GeRu2 in No. 62 by r²SCAN → calculated density 11.04 g/cc, nearest-neighbor distance averaged over all atoms 2.500 Å, lattice parameter a 5.355 Å, b-axis lattice constant 4.105 Å, lattice parameter c 7.523 Å, mean separation ⟨d⟩ between germanium and its 10 closest neighbors 2.634 Å
Cd4OSe3 in No. 31 by HSE → calculated density 5.772 g/cc, nearest-neighbor distance averaged over all atoms 2.383 Å, lattice parameter a 8.316 Å, b-axis lattice constant 7.198 Å, lattice parameter c 6.753 Å, mean separation ⟨d⟩ between selenium and its 4 closest neighbors 2.662 Å
In4Sc4SeTe7 in No. 160 by r²SCAN → calculated density 5.470 g/cc, nearest-neighbor distance averaged over all atoms 2.977 Å, lattice parameter a 8.320 Å, lattice parameter c 24.47 Å, mean separation ⟨d⟩ between tellurium and its 3 closest neighbors 2.956 Å, mean separation ⟨d⟩ between selenium and its 3 closest neighbors 2.693 Å
Lu4Na4S7Se in No. 160 by HSE → calculated density 5.105 g/cc, nearest-neighbor distance averaged over all atoms 2.752 Å, lattice parameter a 7.843 Å, lattice parameter c 20.06 Å, mean separation ⟨d⟩ between selenium and its 6 closest neighbors 2.852 Å, mean separation ⟨d⟩ between sulfur and its 6 closest neighbors 2.813 Å